clean Co(0001) surface, surface Co atom (bonded to 9 Co, and to N of the adsorbate; 0.3 Å above the adsorbate-free surface's top heavy atom) beside intact adsorbed NEt3, adsorption density 1.19 nm⁻²
functional: PBEsol ΔSCF on r²SCAN+rVV10 geometries
remark: its lab check passed, but had no case like this; about the mean of a spin-split line
EB(Co 2p3/2) − EB(substrate Co 2p3/2): -0.20 eV